Computed values

Zr₄N₃S [P6₃/mmc]
functional: r2SCAN
resistivity–mean free path product along the worst axis: 29.3 ×10⁻¹⁶ Ω m²

Sr₃In₂As₄ [Pnnm]
functional: HSE06
calculated band gap Eg: 0.80 eV

KAgTeF6 [P3]
functional: r2SCAN
density-of-states mass of conduction electrons: 4.1 m_0
Nc at 300 K: 2.1e+20 cm^-3
ΔE to next CB: 0.75 eV
hole effective mass mp*: 13 m_0
hole DOS effective mass: 16 m_0
Nv at 300 K: 1.6e+21 cm^-3

K2GeO2 [P-1]
functional: r2SCAN
calculated direct band gap: 2.13 eV

Bi2OF4 [C2/c]
functional: r2SCAN
electron effective mass along a direction 14° from the reciprocal axis c*: 0.62 m_0
effective electron mass at 14° to the a direction: 1.4 m_0
me*[010]: 4.8 m_0

CaGeSi [R3m]
functional: r2SCAN
B0: 62 GPa

In₃ICl₂ [I4/mmm]
functional: r2SCAN+rVV10
E_form: -0.73 eV/atom

GdMg2MnH8 [P-3m1]
functional: r2SCAN
mh* (ab plane): 5.4 m_0
hole mass parallel to the c-axis: 1.1 m_0